Simulation summary

PET-MAD-S 1.6 (machine-learned potential) gives TiNb3CN3 (#160) a formation enthalpy of -1.26 eV atom⁻¹.